Ti6Cr2C3N5 (P1), P substituting for N (site 4 of 5), 1 in 10 / PET-OMat-S (machine-learned potential) / substitution energy: 3.4 eV
rhombohedral sodium hexafluorogallate (Na3GaF6) (R-3), Ge-on-Ga substitution, 1 in 4 / hybrid DFT (HSE06) (remark: doubtful: it includes the strain energy of another functional's geometry) / substitution energy: 3.2 eV
trigonal HfPtTe8Zr2 (P3m1), Bi-on-Te substitution (site 3 of 8), 1 in 32 / r2SCAN+D3(BJ) / substitution energy: 1.7 eV
D019 Fe3Ga, Cu-on-Fe substitution, 1 in 18 / PET-OMat-S (machine-learned potential) / substitution energy: 0.4 eV
monoclinic Cu4SnZn8 (C2/m), Al-on-Zn substitution (14-fold site), 1 in 16 / PET-MAD-S 1.6 (machine-learned potential) / substitution energy: 0.0 eV
trigonal diiron silicide (Fe2Si) (P-3m1), Sn-on-Si substitution, 1 in 12 / BEEF-vdW (remark: doubtful: it includes the strain energy of another functional's geometry) / substitution energy: 2.5 eV
orthorhombic Ag2HgSe2SnTe2 (Fmm2), Bi-on-Hg substitution, 1 in 4 / DFT (PBEsol) / substitution energy: 0.4 eV
monoclinic C6CrTi3V2 (C2/m), Hf-on-Ti substitution (site 1 of 2), 1 in 6 / MS0 (remark: doubtful: it includes the strain energy of another functional's geometry) / substitution energy: -0.5 eV
A15 chromium metal, substitutional Nb impurity (14-fold site), 1 in 32 / hybrid DFT (HSE06) / substitution energy: 0.8 eV
monoclinic AgMo7 (C2/m), Zn-on-Ag substitution, 1 in 4 / DFT (r2SCAN) / substitution energy: -1.4 eV
rhombohedral Cl6InNa3 (R3), Hg-on-Na substitution (site 3 of 3), 1 in 9 / N12 (remark: doubtful: it includes the strain energy of another functional's geometry) / substitution energy: 3.6 eV
scheelite-type calcium molybdate, Ni-on-Mo substitution, 1 in 4 / DFT (r2SCAN) / substitution energy: 10.4 eV